DFT results

When the (110) surface of TaMnFeSn (F-43m) (12.9 Å film) is calculated with DFT-PBEsol, the largest spin moment on one atom is 2.903 μB.
We ran BEEF-vdW on HfMoGe (Pnma) and found that its density of states within about 0.4 eV of the Fermi level is 0.467 states/eV per atom.
We ran hybrid DFT (HSE06) on a (010)-oriented orthorhombic ZnP₂ surface (Pna2₁, No. 33) (5.1 Å thin film) (remark: doubtful) and found that its work function is 5.03 eV.
We ran DFT (r2SCAN) on a Ta-on-Mo substitution (Ta(Mo)) (next to 12 Al) in orthorhombic ordered W₀.₅Mo₁.₅CuAl₅ (Cmmm, No. 65) (1 out of 6) and found that its density of states within about 0.4 eV of the Fermi level is 0.189 states/eV per atom.